{"compound": "clean (110) facet of Mo", "system": "reaction MoO2Cl2 → MoO2Cl* + Cl* at a full inhibitor layer of hexafluoroacetylacetone (enol) (bound by Hhfac → C5HO2F6* + ½ H2; 2.6 per nm²), less one molecule per cell,, supercell area of 1.54 nm²", "method": "r2SCAN+rVV10", "reacting Mo-Cl distance at the transition state (shorter of two) [Å]": 2.59, "reacting Mo-Cl distance at the transition state (longer of two) [Å]": 2.79, "reacting Mo-Mo distance at the transition state [Å]": 2.66}